First-principles data

ScRhZn4 in #216, uniaxially strained by +1.2% along [001]
functional: sX-LDA
calculated lowest direct bandgap: 0.624 eV

SrScF5 in #2
functional: PBEsol
min. optical phonon freq. at Γ (imag. as negative): -137.9 cm-1
average high-frequency dielectric constant: 2.357
orientationally averaged refractive index in the long-wavelength limit: 1.535

LaNi2P2 in #139, pressure: 2.5 GPa
functional: PBEsol+SOC
DOS within ~0.2 eV of EF: 0.380 states/eV per atom

ordered MoAs0.5P0.5 in #31
functional: HSE06
calculated band gap: 0.00 eV

W2TiMoSe8 in #25, applied [010]–[100] shear of +2.25%
functional: GFN1-xTB (tight binding)
remark: doubtful: it relaxed to a cell whose proportions differ from the given one's by over 8%
DOS within ~0.4 eV of EF: 0.429 states/eV per atom
strain energy: 0.210 meV atom⁻¹
shearing stress (τ): 0.142 GPa

HfTi2SnC4 in P3m1
functional: r2SCAN
remark: doubtful
me*: 0.53 m_0

MoRhCu4 in #216
functional: PBEsol
electron-phonon resistivity at 300 K: 76.9 micro-ohm cm

rutile germanium dioxide, (110)-plane biaxial strain: -2.25%, cell clamped out of plane
functional: optB88-vdW
strain energy: 19.16 meV atom⁻¹
average in-plane normal stress (+ tensile, − compressive): -14.42 GPa

Si7C in #25, uniaxially strained by -1.2% along [010]
functional: PBEsol
min. optical phonon freq. at Γ (imag. as negative): 119.8 cm-1

scheelite lanthanum niobate
functional: r2SCAN
remark: doubtful
orientation-averaged phonon thermal conductivity at 300 K: 3.253 W m-1 K-1
κL (⊥ c, 300 K): 3.444 W m-1 K-1
lattice thermal conductivity in the c direction at 300 K: 2.870 W m-1 K-1
average κL at 300 K (isotopically pure): 3.254 W m-1 K-1

MgCd2STe2 in C2
functional: r²SCAN0
remark: doubtful
calculated band gap: 2.15 eV

Ba3Hf2PbO9 in #164
functional: PBEsol
calculated lowest direct bandgap: 3.190 eV

arsenopyrite-type iridium pernitride, uniaxially strained by -1.5% along [100]
functional: GAM
remark: doubtful: the gap is so narrow that the bands may be crossed or inverted
calculated lowest direct bandgap: 0.695 eV

InAl3PAs3 in #25, uniaxially strained by -3% along [010]
functional: r2SCAN
atomic volume: 23.2 Å³/atom

VGaO3 in #148
functional: CHGNet 0.3.0 (machine-learned potential)
remark: doubtful: the cell is unstable against strain in DFT
Hill-averaged shear modulus GH: 41.06 GPa
Hill-averaged Young's modulus: 113.5 GPa
C11: 232.9 GPa
C12: 144.5 GPa
C13: 121.7 GPa
C33: 215.9 GPa

TiTa2Mo in #225, cell parameters taken from TiV2Mo
functional: r2SCAN
DOS within ~0.2 eV of EF: 1.169 states/eV per atom
mean Fermi velocity ⟨vF⟩: 5.561 10⁵ m/s
intraband plasma frequency ωp (isotropic average): 8.869 eV
product of resistivity and electron mean free path, averaged over directions: 4.022 10⁻¹⁶ Ω m²